Relaxed structures from a DFT study of a free-standing 0.98 nm thick (0001) film of Ta2N (P-3m1); 6 atomic layers, both faces Ta-terminated and cut 1.26 Å above the next N layer

They can include metastable forms, forms that only their symmetry keeps from distorting, and reference structures, such as a clean host or a free molecule. Many lattices were held, and may come from another functional.

A film (2 N and 4 Ta atoms), relaxed in PBEsol:
6
Lattice="3.0754 0 0 1.5377 2.6633 0 0 0 22.4" pbc="T T F"
Ta 3.075 1.776 7.59
N 0 0 8.801
Ta 1.538 0.888 10.025
Ta 3.075 1.776 12.375
N 0 0 13.599
Ta 1.538 0.888 14.81

A film (2 N and 4 Ta atoms), relaxed in r2SCAN:
6
Lattice="3.0754 0 0 1.5377 2.6633 0 0 0 22.4" pbc="T T F"
Ta 3.075 1.776 7.518
N 0 0 8.774
Ta 1.538 0.888 10.025
Ta 3.075 1.776 12.375
N 0 0 13.626
Ta 1.538 0.888 14.882
